cubic Sr2CoPd6 (Fm-3m)
functional: DFT (r2SCAN)
remark: the magnetic order is undecided
largest atomic moment: 2.35 μB
magnetisation: 0.00 T
size of the spin polarisation at Fermi level: 0.00 %
lead of parallel spins over the best other order: -2 meV per magnetic atom